Calculated properties

We ran DFT (LDA) on ZrO2:(Ba,Nb) in the polar Pca2₁ phase, on 3.12% and 6.25% of cation sites respectively (no applied stress, one quasirandom Zr29Nb2BaO64 supercell, single-domain homogeneous reversal by way of the T phase (P4_2/nmc)) (remark: not checked against measurements) and found that its energy of the reversed state relative to the start, with the dopants left in place is -6.1 meV per formula unit and its spontaneous polarization (half the charge switched along c) is 56.8 μC/cm².
When an O atom (in C5HCuF6O2; bonded to C and Cu; one of 2 alike) of the adsorbed product of the step Si-H* + Cu(hfac)2 → Si-Cu(hfac)* + Hhfac on Si(100)-(2×1) with two H atoms per dimer, one at each end (surface concentration Γ = 0.85 nm⁻²) is calculated with PBEsol ΔSCF on r²SCAN+rVV10 geometries (remark: not checked against measurements; the product may have lower forms; less sure, as electrons probably drifted into a level that the hole pulls down), the core-level O 1s binding-energy shift (relative to O bonded to 2 H in gaseous H2O) is -3.53 eV.
When nitrogen at the oxygen position in hafnon (hafnium silicate) (overall spin moment 1 μB when the defect charge is +2, 0 μB when it is +1, metastable arrangement when it is +1) is calculated with DFT-r2SCAN (remark: one charge is never the lowest (negative U); the same atoms are lower as another defect; such values missed their lab check), the effective phonon energy (charge +2, along the +2/+1 configuration coordinate) is 39 meV, the relaxation energy (charge +1, from the geometry of charge +2) is 1.24 eV, the Huang Rhys factor (charge +1, from the geometry of charge +2) is 26, the effective phonon energy (charge +1, along the +2/+1 configuration coordinate) is 40 meV and the emission width at 0 K (electron capture at charge +2) is 0.61 eV.
We ran collision-limit rate theory on PBE0-D3(BJ)//ωB97X-D3(BJ) on NbHCl4 + BH3 → NbH2Cl3 + BH2Cl (gas-phase ligand exchange) (remark: not checked against measurements; no saddle was found, and the real rate may be far lower) and found that its log10 of an upper bound on the rate constant in cm³ molecule⁻¹ s⁻¹ (100 °C, high-pressure limit) is -12.2, its log10 of an upper bound on the rate constant in cm³ molecule⁻¹ s⁻¹ (200 °C, high-pressure limit) is -11.2, its log10 of an upper bound on the rate constant in cm³ molecule⁻¹ s⁻¹ (300 °C, high-pressure limit) is -10.6 and its log10 of an upper bound on the rate constant in cm³ molecule⁻¹ s⁻¹ (400 °C, high-pressure limit) is -10.2.
When an O atom (bonded to 3 Ga; 2.44 Å from the defect) at an O vacancy holding one H (charge -1; as H on metal; the missing O was bonded to 1 Ga and 3 Zn; nearest metals Ga at 1.6 Å, Zn at 1.8 Å, Zn at 2.1 Å, Zn at 2.7 Å and Ga at 3.2 Å) in non-crystalline Ga-Zn oxide of metal composition Ga:Zn = 1:5 is calculated with HSE06 on r²SCAN geometries (remark: such values missed their lab check; a learned potential made the glass; metals trap two of the electrons, and in HSE06 such forms are almost never as stable as charge +1), the quadrupole coupling C_Q of ¹⁷O is 5.58 MHz.
We ran G0W0@ωB97X-D3(BJ)//ωB97X-D3(BJ) on gaseous AsH2(NEtMe) (name: (ethylmethylamino)arsine) and found that its binding energy of occupied level 1 (counted from the highest, with levels of like energy grouped) is 8.6 eV, its binding energy of occupied level 2 (counted from the highest, with levels of like energy grouped) is 9.8 eV, its binding energy of occupied level 3 (counted from the highest, with levels of like energy grouped) is 12.1 eV, its binding energy of occupied level 4 (counted from the highest, with levels of like energy grouped) is 12.5 eV, its binding energy of occupied level 5 (counted from the highest, with levels of like energy grouped) is 12.7 eV and its binding energy of occupied level 6 (counted from the highest, with levels of like energy grouped) is 13.3 eV.
We ran LC-ωPBE-D3(BJ)/SMD//B3LYP-D4 on the aqueous oxidation of the Si-Si bond of SiH(NH2)2-SiH3 (a cluster model of silicon-rich nitride) by HO2⁻ (stepwise oxidative pathway, 1 M etchant, 3 added explicit waters) (remark: this method missed its lab check; probably overstates the barrier, as another protonated group would leave first) and found that its Gibbs energy barrier at 25 °C (largest rise from the reactants or any minimum reached first, even off the path) is 62.6 kJ/mol and its log10 of the Eyring rate per bond in s⁻¹ (25 °C, 1 mol/L of etchant) is 1.8.
We ran r²SCAN + one-dimensional multiphonon theory with HSE06 coupling on B on C's site next to a vacancy of C in 4H-SiC (space group P63mc) (on the quasi-cubic site of C and the quasi-cubic site of C, net spin 1 μB at charge 0 and 0 μB at charge -1) (remark: from an extrapolated curve; other routes probably dominate; such values missed their lab check badly, and real capture can be far faster) and found that its direct multiphonon capture cross-section at 300 K (hole capture at charge -1) is 8.9e-18 cm².